Calculations on ordered In0.6Al0.4Sb (R3m) with HSE06 hybrid DFT yield a theoretical band gap of 0.87 eV.

With B3LYP+SOC, we obtain for BeMg3Se4 (I-42m) a theoretical band gap of 4.06 eV.

With HSE06@PBE, we obtain for magnesite (MgCO3) (R-3c) (+1.5% biaxial strain in the (0001) plane) a theoretical band gap of 7.23 eV.

With r²SCANh, we obtain for ordered In2Se2.5S0.5 (Cm) (ε_[010] = -2.4%, uniaxial) a theoretical band gap of 1.43 eV.

Calculations on MgGaAlSeS2Te (P1) (-0.8% isotropic strain within the (001) plane) with DFT (PBEsol) yield a theoretical band gap of 2.04 eV.

Experimentally, GaSb (F-43m) has a band gap of 0.7 eV (cubic, 300 K). Calculations on zincblende gallium antimonide with HSE06 hybrid DFT yield a theoretical band gap of 0.75 eV.

Calculations on ordered Hf0.25Ti0.75S2 (R-3m) with DFT-LDA yield a theoretical band gap of 0.00 eV.

With HISS, we obtain for ZrNbAlC (P-6m2) a theoretical band gap of 0.00 eV.

Experiment gives Cu2ZnSiSe4 (Pmn21) a band gap of 2.15 eV (wurtz-stannite, indirect, E perpendicular to c, extrapolated to 0 K). With r²SCAN+rVV10+SOC, we obtain for Cu2ZnSiSe4 (copper zinc silicon selenide) (Pmn21) a theoretical band gap of 0.86 eV.

In experiments on CdGeAs2 (I-42d), the band gap is 0.54 eV (298 K). Calculations on chalcopyrite CdGeAs2 (I-42d) with HSE03 yield a theoretical band gap of 0.27 eV.

As measured, Ga2O3 (β, C2/m) has a band gap of 4.85 eV (approximate). With HSE06 hybrid DFT, we obtain for Ga2O3 (gallium(III) oxide) (Pnnm) a theoretical band gap of 3.42 eV.

In experiments on ZnO (wurtzite, P63mc), the band gap is 3.2 eV. Calculations on ZnO (zinc oxide) (I4/m) with N12 yield a theoretical band gap of 1.64 eV.

As measured, Al2S3 (P61) has a band gap of 4.1 eV. With DFT-LDA, we obtain for Al2S3 (aluminium sulfide) (Imm2) a theoretical band gap of 1.69 eV.

Calculations on YSH (P63/mmc) with DFT (PBEsol) yield a theoretical band gap of 1.81 eV.

Calculations on ordered MoIn0.5Ga0.5O4 (Imm2) with DFT-LDA yield a theoretical band gap of 0.00 eV.

Calculations on ordered ZnSe0.6S0.2Te0.2 (Cm) (+2% biaxial strain in (001), no Poisson relaxation) with vdW-DF3-opt1 yield a theoretical band gap of 0.75 eV.